First-principles data

r²SCAN run on IrPt in Cmmm, #65 finished: E_f = 0.22 eV/atom
PBE run on InScZnO4 in R3m (remark: doubtful: it includes the strain energy of another functional's geometry) finished: E_f = -2.12 eV/atom
PET-OMat-S (machine-learned potential) run on CHf3N2 in Cmcm, #63 finished: E_f = -1.59 eV/atom
LDA run on Au5Pd3 in P4mm, #99 (remark: doubtful: it includes the strain energy of another functional's geometry) finished: E_f = 0.00 eV/atom
PBEsol run on MgNb2Se6 in P4_2/mnm, #136 (remark: doubtful: it includes the strain energy of another functional's geometry) finished: E_f = -0.59 eV/atom
PBE+D3(BJ) run on Ga3Al2As4Sb in R3m (remark: doubtful: it includes the strain energy of another functional's geometry) finished: E_f = -0.27 eV/atom
revPBE+D3(BJ) run on InLi3O2 in Cmme, #67 (remark: doubtful: it includes the strain energy of another functional's geometry) finished: E_f = -1.29 eV/atom
PBE run on B6Ca2Fe21 in Fm-3m, #225 finished: E_f = -0.07 eV/atom
PBE run on Al3AsP2 in Cm, #8 finished: E_f = -0.58 eV/atom
PET-OMat-S (machine-learned potential) run on ordered CdS0.5Se0.25Te0.25 in P3m1, #156 finished: E_f = -0.57 eV/atom
RPBE run on NaZnSb in P4/nmm (remark: doubtful: it includes the strain energy of another functional's geometry) finished: E_f = -0.30 eV/atom
LDA run on MoReSe4 in P-6m2, #187 (remark: doubtful: it includes the strain energy of another functional's geometry) finished: E_f = -0.42 eV/atom
LDA run on WMoSe3Te in P3m1 (remark: doubtful: it includes the strain energy of another functional's geometry) finished: E_f = -0.53 eV/atom
r2SCAN+rVV10 run on GaIn2NAs2 in I-4m2 (remark: doubtful: it includes the strain energy of another functional's geometry) finished: E_f = -0.17 eV/atom
TPSS run on HfAlC2 in P4/mmm finished: E_f = -0.21 eV/atom
r²SCAN run on As5B4Ga in Cm, #8 finished: E_f = -0.07 eV/atom
PBEsol run on AsMoPRb2 in Immm, #71 finished: E_f = 0.05 eV/atom
PBE run on sulvanite Cu3VS4 in P-43m finished: E_f = -0.62 eV/atom
PET-MAD-S 1.6 (machine-learned potential) run on BaBiSr in Imm2, #44 finished: E_f = -0.97 eV/atom
RPBE run on O2Sn in Pna2_1, #33 (remark: doubtful: it includes the strain energy of another functional's geometry) finished: E_f = -1.17 eV/atom [expt.: O2Sn (cassiterite, P42/mnm): formation enthalpy = -580.8 kJ/mol (298 K)]
LDA run on O5SbTa in I4mm, #107 (remark: doubtful: it includes the strain energy of another functional's geometry) finished: E_f = -2.05 eV/atom
PBE run on HfO4V in Pc, #7 finished: E_f = -2.95 eV/atom
PBEsol run on Ba2Bi3KO9 in P-3m1, #164 finished: E_f = -1.72 eV/atom
PBE+U run on NiTeO4 in P21/c finished: E_f = -1.42 eV/atom
vdW-DF-cx run on LaN5Y4 in R-3m, #166 (remark: doubtful: it includes the strain energy of another functional's geometry) finished: E_f = -1.84 eV/atom
PBE run on CdSe in P63mc (remark: doubtful: it includes the strain energy of another functional's geometry) finished: E_f = -0.61 eV/atom [expt.: CdSe (hexagonal, P63mc): formation enthalpy = -144.8 kJ/mol (298 K)]
PBE+D3(BJ) run on CuF2I2Sc in P4mm, #99 finished: E_f = -2.03 eV/atom
LAK run on ordered MgS0.5Se0.5 in P6_3mc, #186 (remark: doubtful: it includes the strain energy of another functional's geometry) finished: E_f = -1.55 eV/atom
PBEsol run on GeSc2Te4 in I-4m2, #119 finished: E_f = -0.93 eV/atom
r²SCAN run on NbPt3 in Pm-3m, #221 finished: E_f = -0.56 eV/atom
MACE-MPA-0 (machine-learned potential) run on BaCuSnO4 in I4mm finished: E_f = -1.53 eV/atom
r²SCAN run on Lu2ScInN4 in I-4m2 finished: E_f = -1.55 eV/atom